[r²SCAN] NbC in #225, Pt_Nb defect (remark: not checked against measurements): solution energy of Pt relative to bulk Pt and bulk Nb = 5.04 eV
[r²SCAN] Ru2Al3 in I4/mmm, Ir on Al's site, the lowest of the inequivalent sites, rich limits set by the pure elements or spontaneous vacancies, ignoring other compounds (remark: not checked against measurements): Ir impurity formation energy in the Ru-rich limit, referenced to bulk Ir = 0.82 eV, Ir impurity formation energy in the Al-rich limit, referenced to bulk Ir = 2.10 eV
[PBEsol on r²SCAN geometries] an extra Au atom in amorphous Si3N4, charge 0, mean over cells' lowest sites (remark: not checked against measurements; a learned potential made the glass; the guest binds to a flaw of the glass in some cells): E_sol (ref. bulk Au) = 2.28 eV, E_sol (ref. free Au atom) = -1.45 eV
[r²SCAN] Ta₂AlC in #194, Fe_Al defect (remark: not checked against measurements): solution energy of Fe relative to bulk Fe and bulk Al = 1.07 eV
[PBEsol on r²SCAN geometries] Ga interstitial in a-Al₃O₃N, net charge 0, mean of per-cell minimum-energy sites (remark: not checked against measurements; a learned potential made the glass; charge or spin leaves the guest in some cells): E_sol (ref. bulk Ga) = 2.41 eV, E_sol (ref. free Ga atom) = -0.65 eV
[r²SCAN on r²SCAN+rVV10 geometries] x = 1.75 composition of a-SiOₓ modeled by Si₄₀O₇₀, one triplet O2 molecule, most favorable site in one cell, center to nearest glass atom 3.11 Å before insertion, shortest contact after insertion 3.08 Å for O–O (remark: not checked against measurements; the glass is a bond-switching model; the search can miss sites where the gas takes an electron or reacts): dissolution energy (referenced to the free gas, negative if favorable) = -0.10 eV
[optB86b-vdW on r²SCAN geometries] ZrSi₂ in #63, Sc_Zr defect (remark: not checked against measurements): solution energy of Sc relative to bulk Sc and bulk Zr = 0.09 eV
[RPBE on r²SCAN geometries] Pd2Si in P-62m, Y on Si's site, the lowest of the inequivalent sites, rich limits set by the pure elements or spontaneous vacancies, ignoring other compounds (remark: not checked against measurements): Y impurity formation energy in the Pd-rich limit, referenced to bulk Y = -1.93 eV, Y impurity formation energy in the Si-rich limit, referenced to bulk Y = 0.05 eV
[PBEsol on r²SCAN geometries] Ni3Si in Pm-3m, Mo on Ni's site (remark: not checked against measurements): solution energy of Mo relative to bulk Mo and bulk Ni = 1.71 eV
[HSE06 on r²SCAN geometries] an extra La atom in amorphous Na2Si2O5, charge +1, Fermi level at mid-gap, mean over cells' lowest sites (remark: not checked against measurements; a learned potential made the glass): E_sol (ref. free La atom) = -6.61 eV
[RPBE on r²SCAN geometries] TiSi2 in Fddd, Cr on Ti's site, rich limits set by the pure elements or spontaneous vacancies, ignoring other compounds (remark: not checked against measurements): Cr impurity formation energy in the Ti-rich limit, referenced to bulk Cr = 0.93 eV, Cr impurity formation energy in the Si-rich limit, referenced to bulk Cr = -0.62 eV
[RPBE on r²SCAN geometries] Mo₂C in #60, Zr_Mo defect, Δμ_i ≤ 0 and vacancy E_f ≥ 0 as the only bounds on the rich limits, no limits from other compounds (remark: not checked against measurements): Zr impurity formation energy in the Mo-rich limit, referenced to bulk Zr = -0.79 eV, Zr impurity formation energy in the C-rich limit, referenced to bulk Zr = -1.06 eV